Calculated properties

With r2SCAN, we obtain for a 2D slab of cobalt bromide (CoBr2) (in the CoCl2 lattice) a CBM depth below vacuum of 5.2 eV. With PBE, we obtain for a sheet of InGaS2 (+3% uniaxial strain in its plane, at right angles to a shortest lattice vector) (remark: doubtful) a CBM depth below vacuum of 4.3 eV. Calculations on a 2D slab of chromium sulfur bromide (CrSBr) (uniaxially strained in-plane by +1.2%, normal to a shortest lattice vector) with PBE yield a CBM depth below vacuum of 5.5 eV. Calculations on a 2D slab of Hf4P2Se3SCl2 with HSE06@PBE (remark: doubtful) yield a CBM depth below vacuum of 4.8 eV.